We ran r2SCAN on Ag5Au4Zn2 [P2/m] and found that its N(EF) with SOC is 0.25 per eV per atom.

When Ca2Ir3In5 [Cmc2_1] is calculated with r2SCAN, the N(EF) with SOC is 0.46 per eV per atom.

We ran r2SCAN on Hf6PdAs2 [P-62m] and found that its N(EF) with SOC is 0.54 per eV per atom.

When Hf3ZrSn2C2 [P3m1] is calculated with r2SCAN, the N(EF) with SOC is 0.37 per eV per atom.

We ran r2SCAN on LaIr2SnP [P4/nmm] and found that its N(EF) with SOC is 0.33 per eV per atom.

When YNiIrGe2 [I-4m2] is calculated with r2SCAN, the N(EF) with SOC is 0.38 per eV per atom.

We ran r2SCAN on LaMn6Ga2Sn4 [P6/mmm] and found that its N(EF) with SOC is 0.43 per eV per atom.

We ran r2SCAN on HfPdAgZn [F-43m] and found that its N(EF) with SOC is 0.55 per eV per atom.

When Hf2PtAu3 [P4mm] is calculated with r2SCAN, the N(EF) with SOC is 0.22 per eV per atom.

When SrPt2Al [R-3m] is calculated with r2SCAN, the N(EF) with SOC is 0.43 per eV per atom.

We ran r2SCAN on Mg4In5Bi [Pmmm] and found that its N(EF) with SOC is 0.39 per eV per atom.

When Ca2NiIrSn4 [Amm2] is calculated with r2SCAN, the N(EF) with SOC is 0.37 per eV per atom.

We ran r2SCAN on Sr2Au4Sn3Sb [P-4m2] and found that its N(EF) with SOC is 0.39 per eV per atom.

When AuGe3Te4 [Amm2] is calculated with r2SCAN+rVV10, the N(EF) with SOC is 0.33 per eV per atom.

When Ti2IrAl3 [P6_3/mmc] is calculated with r2SCAN, the N(EF) with SOC is 0.53 per eV per atom and the cohesive energy with SOC is 5.12 eV per atom.

We ran r2SCAN+rVV10 on Y4SnSbSe2 [P2/m] and found that its N(EF) with SOC is 0.25 per eV per atom.

We ran r2SCAN on Cr3NiSb4 [P-3m1] and found that its N(EF) with SOC is 0.25 per eV per atom.

When Ti8IrSn2 [Immm] is calculated with r2SCAN, the N(EF) with SOC is 0.84 per eV per atom.

When Ba4AlBi4 [P4_2/nmc] is calculated with r2SCAN+rVV10, the N(EF) with SOC is 0.43 per eV per atom.

We ran r2SCAN on La2Au2Al3 [C2/m] and found that its N(EF) with SOC is 0.57 per eV per atom.

We ran r2SCAN on PdSbO4 [Cmmm] and found that its N(EF) with SOC is 0.19 per eV per atom.

We ran r2SCAN on Rh2IrIn4 [R-3m] and found that its N(EF) with SOC is 0.49 per eV per atom.

We ran r2SCAN on CaPtSi [P2_1/c] and found that its N(EF) with SOC is 0.20 per eV per atom and its cohesive energy with SOC is 4.99 eV per atom.

We ran r2SCAN on AlB2-type UB2 and found that its N(EF) with SOC is 0.96 per eV per atom.